{"formula": "Fe5Pt4Ni4", "sg": "P-1", "xc": "DFT (PBEsol)", "lattice constant a [Å]": 3.614, "lattice constant b [Å]": 6.919, "lattice constant c [Å]": 6.919}
{"formula": "Y2ScAlN4", "sg": "C2/m, no. 12", "xc": "DFT (PBEsol)", "lattice constant a [Å]": 10.68, "lattice constant b [Å]": 3.236, "lattice constant c [Å]": 5.662, "density [g/cm³]": 5.259, "mean distance to the nearest neighbour [Å]": 2.241, "β of the conventional cell [°]": 99.32}